Calculations on C2SbO3 (space group C2/m) with G0W0+BSE yield a lowest direct exciton binding energy of 1.467 eV and a real part of the complex refractive index at 589 nm with excitonic effects of 2.056.
Calculations on GaRbF3 (space group P-1) with HSE06+BSE yield a lowest direct exciton binding energy of 1.917 eV, a spectral position of the lowest-energy bright exciton of 4.589 eV and a real part of the complex refractive index at 589 nm with excitonic effects of 1.631.
Calculations on thortveitite-type Sc2Ge2O7 (space group C2/m) with HSE06+BSE yield a lowest direct exciton binding energy of 0.882 eV, a spectral position of the lowest-energy bright exciton of 5.501 eV and a real part of the complex refractive index at 589 nm with excitonic effects of 1.958. As measured, Sc2Ge2O7 (C2/m) has a refractive index of 1.847.
Calculations on Ta2ZnO6 (space group C2/m) (cell parameters taken from CdTa2O6) with HSE06+BSE yield a lowest direct exciton binding energy of 0.733 eV, a spectral position of the lowest-energy bright exciton of 5.041 eV and a real part of the complex refractive index at 589 nm with excitonic effects of 2.158.